{"compound": "Sb₂RuAlO₆", "space_group": "C2/m", "system": "at a pressure of 3 GPa", "method": "LDA", "net moment [μB/atom]": 0.00}